Q: What does rev-vdW-DF2//r²SCAN+rVV10 give for the reaction Ru(dmbd)(CO)3 → C9H9O3Ru* + H* (by C-H scission; Ru(dmbd)(CO)3 = tricarbonyl(2,3-dimethylbutadiene)ruthenium) at a full inhibitor layer of ethanol (bound by EtOH → C2H5O* + ½ H2; 5.7 per nm²) on bare Ru(0001) (1.57 nm² cell) (remark: not checked against measurements; the inhibitors move aside, over an unknown barrier)?
A: The reaction energy from the separated reactants to the adsorbed products is 0.84 eV.

Q: What does optB88-vdW//rev-vdW-DF2 give for the dissociation of an adsorbed C6 chain into CCCCC* and C* on the Mo(110) surface (chain-C6: a chain of bare carbon atoms) (remark: not checked against measurements)?
A: The energy of reaction with all species adsorbed separately is -0.03 eV.